DFT results

vdW-DF2 run on Al6C3TeS2 (space group C2) (remark: doubtful: it includes the strain energy of another functional's geometry) finished: formation energy = -0.60 eV atom⁻¹
GAM run on MgHgS2 (space group #141) (remark: doubtful: it includes the strain energy of another functional's geometry) finished: formation energy = -0.29 eV atom⁻¹
DFT-PBEsol run on K3Cu3P2 (space group #166) finished: formation energy = -0.31 eV atom⁻¹
PET-OMat-S (machine-learned potential) run on Ca2CoPt3 (space group #166) (remark: not the ground state) finished: formation energy = -0.73 eV atom⁻¹